Computed values

Task: estimate the r2SCAN with semicore states result for an O atom (bonded to 3 Ga at 1.87 to 1.89 Å) in a-InGaZnO4 (cooling rate 270 K/ps) (quenched structure 5, no defects) (remark: such values missed their lab check; a learned potential made the glass).
Answer: C_Q(¹⁷O) 5.05 MHz